First-principles data

At the GGA-PBEsol level, tetragonal intermetallic VNi$_3$ [I4/mmm] (on the lattice of TaNi3) shows an average band velocity magnitude at E$_F$ of 2.472 10⁵ m/s, a highest spin moment of any atom of 0.000 μB, a direction-averaged Drude plasma frequency of 3.577 eV, a basal-plane Drude plasma energy ħω_p of 3.612 eV, an intraband plasma frequency ω$_p$ (E ∥ c) of 3.506 eV and an orientation-averaged ρλ product of 12.65 10⁻¹⁶ Ω m².